DFT results

| Formula | Space group | Method | Result |
|---|---|---|---|
| Ba4Ag3Te | #6 | r2SCAN | EFG tensor eigenvalue V_zz for Te -2.51 ×10²¹ V/m²; EFG asymmetry parameter η at the Te site 0.19 |
| Sc2SbS | #62 | r2SCAN | EFG tensor eigenvalue V_zz for Sb 1.36 ×10²¹ V/m²; EFG asymmetry parameter η at the Sb site 0.73; magnitude of e²qQ/h at the Sb site 17.8 MHz; position of the highest-frequency peak in the antimony NQR spectrum 4.92 MHz; EFG tensor eigenvalue V_zz for S 1.06 ×10²¹ V/m²; EFG asymmetry parameter η at the S site 0.88 |
| Mn2Fe | #63 | r2SCAN | EFG tensor eigenvalue V_zz for Fe 4.23 ×10²¹ V/m²; EFG asymmetry parameter η at the Fe site 0.64 |
| W4Mn3 | #191 | r2SCAN | EFG tensor eigenvalue V_zz for Mn -2.87 ×10²¹ V/m²; EFG asymmetry parameter η at the Mn site 0.05; magnitude of e²qQ/h at the Mn site 22.9 MHz; position of the highest-frequency peak in the manganese NQR spectrum 6.86 MHz |
| CeCoGe | #129 | r2SCAN | EFG tensor eigenvalue V_zz for Co -2.92 ×10²¹ V/m²; EFG asymmetry parameter η at the Co site 0.00; magnitude of e²qQ/h at the Co site 29.6 MHz; position of the highest-frequency peak in the cobalt NQR spectrum 6.35 MHz; EFG tensor eigenvalue V_zz for Ge 1.15 ×10²¹ V/m²; EFG asymmetry parameter η at the Ge site 0.00 |
| TaV2Mo | #123 | r2SCAN | EFG tensor eigenvalue V_zz for Ta -0.32 ×10²¹ V/m²; EFG asymmetry parameter η at the Ta site 0.00; magnitude of e²qQ/h at the Ta site 24.2 MHz; position of the highest-frequency peak in the tantalum NQR spectrum 5.18 MHz; EFG tensor eigenvalue V_zz for V 0.42 ×10²¹ V/m²; EFG asymmetry parameter η at the V site 0.00 |
| Pd3RhTe8 | #12 | r2SCAN+rVV10 | EFG tensor eigenvalue V_zz for Rh 2.86 ×10²¹ V/m²; EFG asymmetry parameter η at the Rh site 0.36 |
| Y2Ni2Si2C | #12 | r2SCAN | EFG tensor eigenvalue V_zz for Y 3.82 ×10²¹ V/m²; EFG asymmetry parameter η at the Y site 0.41; EFG tensor eigenvalue V_zz for Ni -2.51 ×10²¹ V/m²; EFG asymmetry parameter η at the Ni site 0.64; magnitude of e²qQ/h at the Ni site 9.82 MHz; position of the highest-frequency peak in the nickel NQR spectrum 5.23 MHz |
| Ra2GdNpO6 | #225 | r2SCAN+U | EFG tensor eigenvalue V_zz for Ra 0.94 ×10²¹ V/m²; EFG asymmetry parameter η at the Ra site 0.00; EFG tensor eigenvalue V_zz for Gd 1.27 ×10²¹ V/m²; EFG asymmetry parameter η at the Gd site 0.00; magnitude of e²qQ/h at the Gd site 38.9 MHz; position of the highest-frequency peak in the gadolinium NQR spectrum 19.4 MHz |
| Rb2Zn2OS2 | #12 | r2SCAN | EFG tensor eigenvalue V_zz for S 3.75 ×10²¹ V/m²; EFG asymmetry parameter η at the S site 0.62; magnitude of e²qQ/h at the S site 6.30 MHz; position of the highest-frequency peak in the sulfur NQR spectrum 3.35 MHz |
| Ta6NbRu5 | #71 | r2SCAN | EFG tensor eigenvalue V_zz for Nb 0.82 ×10²¹ V/m²; EFG asymmetry parameter η at the Nb site 0.22; magnitude of e²qQ/h at the Nb site 6.36 MHz; position of the highest-frequency peak in the niobium NQR spectrum 1.06 MHz |
| CaLa2Rh4Sn3 | #115 | r2SCAN | EFG tensor eigenvalue V_zz for Ca 3.01 ×10²¹ V/m²; EFG asymmetry parameter η at the Ca site 0.00; magnitude of e²qQ/h at the Ca site 2.97 MHz; position of the highest-frequency peak in the calcium NQR spectrum 0.637 MHz; EFG tensor eigenvalue V_zz for La -5.89 ×10²¹ V/m²; EFG asymmetry parameter η at the La site 0.70 |